With DFT-PBEsol, we obtain for interstitial N in 4H-SiC (P63mc) (4H polytype, charge -1) (remark: from a small supercell, whose images affect the defect strongly) an on-site force constant of N along the softest direction of 5.3 eV/Å², a middle eigenvalue of the on-site force-constant matrix of N of 22.2 eV/Å² and an on-site IFC of N (stiffest axis) of 58.4 eV/Å².